Task: estimate the PBEsol result for the band of the bend of SiH bonded to four Si (2 modes per cell) at the reacting site after the step Si2H6(g) → Si2H5* + H* (at an adatom and the nearest rest atom (bare Si and bare Si)) on clean Si(111)-2×2 with adatoms (cell covering 1.5 square nanometres) (remark: not checked against measurements; the product may have lower forms).
Answer: infrared intensity (per cell, field normal to the surface) 0.0 km/mol

Task: estimate the r²SCAN+rVV10 result for the band of the Si-O stretch of O bonded to Ru and Si (mixed with the motion of the slab's own bonds; one mode per cell) at the reacting site after the step O-H* + RuCp2 → O-Ru(C5H5)* + CpH on (101) surface of α-cristobalite SiO$_{2}$ with 4.9 Q³ silanols/nm² (cell covering 1.6 square nanometres) (remark: not checked against measurements; the product may have lower forms).
Answer: infrared intensity (per cell, field normal to the surface) 240 km/mol

Q: What does r²SCAN+rVV10 give for the band of the symmetric N-H stretch of weakly hydrogen-bonded NH2 bonded to Si (the lower in wavenumber of 2 such; 2 modes per cell) at the reacting site after the step N-H* + MoCl5 → N-MoCl4* + HCl on (0001) face of beta-Si$_{3}$N$_{4}$ carrying 6.0 NH$_{2}$ sites and 6.0 NH sites per nm² (cell covering 1.5 square nanometres) (remark: not checked against measurements; the product may have lower forms)?
A: The infrared intensity (per cell, field normal to the surface) is 55 km/mol.

Task: estimate the r²SCAN+rVV10 result for the band of the C-N stretch of NH bonded to C and Hf (mixed with the bend of CH bonded to two C; one mode per cell) at the reacting site after the step OH* + aniline → NHPh* + H2O on hydroxylated m-HfO$_{2}$($\bar{1}$11) with 2.3 terminal and 2.3 bridging OH groups per nm² (cell covering 1.3 square nanometres) (remark: not checked against measurements; the product may have lower forms).
Answer: infrared intensity (per cell, field normal to the surface) 34 km/mol

Q: What does r²SCAN+rVV10 give for the band of the bend of OH bonded to two Zr (the lower in wavenumber of 2 such; one mode per cell) at the reacting site before the step O-H* + MoO2Cl2 → O-MoO2Cl* + HCl on hydroxylated monoclinic ZrO2(-111), with 4.5 bridging OH per nm² (1.3 nm² cell) (remark: not checked against measurements)?
A: The infrared intensity (per cell, field normal to the surface) is 41 km/mol.

Task: estimate the PBEsol result for the band of the Al-N stretch of NH2 bonded to Al (mixed with the motion of the slab's own bonds; one mode per cell) on AlN(10$\bar{1}$0) with NH$_{2}$ and H coadsorbed one per site on all first-layer Al and N atoms respectively (cell covering 0.9 square nanometres) (remark: not checked against measurements; rough, from few k-points).
Answer: infrared intensity (per cell, summed over both in-plane directions) 370 km/mol

Task: estimate the PBEsol result for the band of the O-H stretch of weakly hydrogen-bonded OH bonded to two Al (mixed with the O-H stretch of OH bonded to two Al; one mode per cell) at the reacting site after the step O-H* + SiH2Cl2 → O-SiH2Cl* + HCl on OH-terminated α-Al$_{2}$O$_{3}$(0001) with 15.3 bridging OH nm⁻² (cell covering 1.4 square nanometres) (remark: not checked against measurements; the product may have lower forms).
Answer: infrared intensity (per cell, field normal to the surface) 99 km/mol

Task: estimate the PBEsol result for the band of the bend of PH bonded to Ga, In and P (the higher in wavenumber of 2 such; one mode per cell) at the reacting site before the step PH3(g) + H* → PH2* + H2(g) (at a surface P atom; with one H on each dimer) on H-covered In0.5Ga0.5P(001)-2×2 (cell covering 1.3 square nanometres) (remark: not checked against measurements; rough, from few k-points).
Answer: infrared intensity (per cell, summed over both in-plane directions) 110 km/mol

Q: What does PBEsol give for the band of the umbrella of CH3 bonded to N (2 modes per cell) at the reacting site after the step Ge-H* + SiMe3(NMe2) → Ge-NMe2* + SiHMe3 on 2×1-reconstructed (100) face of germanium with one hydrogen atom chemisorbed on every dimer atom (cell covering 1.3 square nanometres) (remark: not checked against measurements; the product may have lower forms; rough, from few k-points)?
A: The infrared intensity (per cell, summed over both in-plane directions) is 17 km/mol.

Task: estimate the PBEsol result for the band of the Si-Cl stretch of Cl bonded to Si (mixed with the motion of the slab's own bonds; 4 modes per cell) on Si0.5Ge0.5(100)-(2×1), with one Cl on each dimer atom (1.2 nm² cell) (remark: not checked against measurements; one random arrangement of the alloy).
Answer: infrared intensity (per cell, field normal to the surface) 53 km/mol